First-principles data

At the r2SCAN+rVV10 level, Tl5CmS4 in C2/m, No. 12 shows a nearest-neighbour distance d(Cm–S) of 2.80 Å and a first-neighbor distance r(Tl–S) of 2.81 Å. According to r2SCAN, Sc4CoRh3 in Pmmm has a first-neighbor distance r(Sc–Co) of 2.74 Å and a first-neighbor distance r(Sc–Rh) of 2.77 Å. At the r2SCAN level, YTi2Zn9 in R-3m, No. 166 shows a shortest Zn–Zn distance of 2.50 Å, a first-neighbor distance r(Ti–Zn) of 2.86 Å and a first-neighbor distance r(Y–Zn) of 2.96 Å. At the r2SCAN level, BaCa2Ga in Cmcm, No. 63 shows a first-neighbor distance r(Ca–Ga) of 3.08 Å and a first-neighbor distance r(Ba–Ga) of 3.45 Å. At the r2SCAN+U level, BiFeSc2O6 in R3, No. 146 shows a first-neighbor distance r(Fe–O) of 2.04 Å, a first-neighbor distance r(Sc–O) of 2.04 Å and a first-neighbor distance r(Bi–O) of 2.29 Å. At the r2SCAN level, Rb2PaTaO6 in P4mm, No. 99 shows a first-neighbor distance r(Ta–O) of 1.82 Å, a first-neighbor distance r(Pa–O) of 2.17 Å and a first-neighbor distance r(Rb–O) of 2.96 Å. At the r2SCAN level, LiMn6P4 in P-6m2, No. 187 shows a first-neighbor distance r(Mn–P) of 2.28 Å and a first-neighbor distance r(Li–P) of 2.70 Å. According to r2SCAN, Na2PuTiSe4 in P2/m, No. 10 has a first-neighbor distance r(Ti–Se) of 2.71 Å, a first-neighbor distance r(Pu–Se) of 2.85 Å and a first-neighbor distance r(Na–Se) of 2.92 Å.